| crystal | case | theory | remark | transition level above valence band of orthorhombic Hf0.5Zr0.5O2 (+2/+1) [eV] | transition level above valence band of orthorhombic Hf0.5Zr0.5O2 (+1/0) [eV] |
|---|---|---|---|---|---|
| O vacancy with added 2 H near the interface of orthorhombic Hf0.5Zr0.5O2(100) on amorphous SiO2 | 0.7 Å into the orthorhombic Hf0.5Zr0.5O2 from interface 1 | DFT-HSE06 | one site in one model; a metastable level; this method missed its lab check | 5.02 | 3.62 |